Simulation summary

| compound | system | method | remark | result |
|---|---|---|---|---|
| clean (101) face of TiO2 in the anatase structure | surface Ti atom (bonded to 4 O, and to N of the adsorbate; 0.9 Å below the adsorbate-free surface's top heavy atom) beside the adsorbed product of the step Hf(NMe2)3* → Hf(NMe2)2* + NMe2* (earlier: Hf(NMe2)4 dissociates at its bond to NMe2), adsorbate coverage of 0.86 per nm² | HSE06 ΔSCF on r²SCAN+rVV10 geometries | its lab check passed, but had no case like this; its calibration, in a metal, may not carry over; the product may have lower forms; less sure, as electrons probably drifted into a level that the hole pulls down; less sure for a transition metal in a compound | Ti 2p3/2 core-level binding energy (CLBE, from the surface's pre-adsorption vacuum level, aligned to one measured peak) 462.77 eV |
| bare TiN (100) substrate | surface Ti atom (bonded to 5 N, and to F of the adsorbate; 0.1 Å above the adsorbate-free surface's top heavy atom) beside reacted CF (split into C (on N and Ti) and F (on Ti)), adsorbate coverage of 0.86 per nm² | RPBE ΔSCF on r²SCAN+rVV10 geometries | its lab check passed, but had no case like this; its calibration, in a metal, may not carry over; other products may be lower | BE(Ti 2p3/2) relative to the Fermi edge with single-line experimental calibration 455.54 eV |
| Ti(0001) (clean surface) | surface Ti atom (bonded to 2 H and 9 Ti, and to C and N of the adsorbate; 0.3 Å above the adsorbate-free surface's top heavy atom; one of 2 alike) beside reacted SiMe3(NHSiMe3) (split into C6H12NSi2 (on Ti) and 7 × H (on Ti)), adsorbate coverage of 0.84 per nm² | PBEsol ΔSCF on r²SCAN+rVV10 geometries | its lab check passed, but had no case like this; other products may be lower | BE(Ti 2p3/2) relative to the Fermi edge with single-line experimental calibration 454.09 eV; Ti 2p3/2 relative binding energy (substrate line set to zero) 0.35 eV |